Calculated properties

r2SCAN ΔSCF on r2SCAN+rVV10 geometries predicts that a surface Ni atom (bonded to 6 Al and 4 Ni, and to Mo of the adsorbate; 0.2 Å below the adsorbate-free surface's top heavy atom) beside reacted MoOCl4 (split into Cl3MoO (on Al and Ni) and Cl (on Al and Ni)) on clean NiAl(110) (1.08 nm⁻² coverage) (remark: its lab check passed, but had no case like this; other products may be lower) has a Ni 2p3/2 BE (vs. E_F, one-point calibration to experiment) of 853.36 eV, a Ni 2p3/2 core-level shift with respect to the substrate line of 0.48 eV, an initial-state part of BE(Ni 2p3/2) − BE(substrate Ni 2p3/2) of 0.63 eV and a Ni 2p3/2 final-state shift vs. the substrate line of -0.15 eV.
RPBE ΔSCF on r2SCAN+rVV10 geometries predicts that a surface Ni atom (bonded to 4 Si, and to F of the adsorbate; 0.2 Å above the adsorbate-free surface's top heavy atom) beside reacted MoF6 (split into F4Mo (on Ni and Si) and 2 × F (on Si)) on clean NiSi(010) surface (indexed in Pnma with b as the shortest axis) (0.89 nm⁻² coverage) (remark: its lab check passed, but had no case like this; the thin slab distorts; the surface is metastable, as it has a lower form; its calibration, in a metal, may not carry over; other products may be lower) has a Ni 2p3/2 BE (vs. E_F, one-point calibration to experiment) of 853.05 eV.